First-principles data

TASK predicts that C on O's site with added H near the interface of amorphous Al2O3 on β-Ga2O3(-201) (site 3.4 Å deep in the β-Ga2O3 layer from interface 1) (remark: one site in one model; a metastable level in HSE06; includes a wider rearrangement of the stack; the same calculation in HSE06 missed its lab check) has a transition level above valence band of β-Ga2O3 (+3/+2) of 1.95 eV.

HSE06 gives an oxygen vacancy near the a-SiO2/β-Ga2O3(010) interface (site 2.4 Å inside β-Ga2O3, measured from interface 1, coordinated by 4 Ga) (remark: one site in one model; this method missed its lab check) a transition level above valence band of β-Ga2O3 (+2/0) of 3.31 eV, a transition level below conduction band of β-Ga2O3 (+2/0) of 0.88 eV, a transition level above valence band of amorphous SiO2 (+2/0) of 3.81 eV and a transition level below conduction band of amorphous SiO2 (+2/0) of 3.66 eV.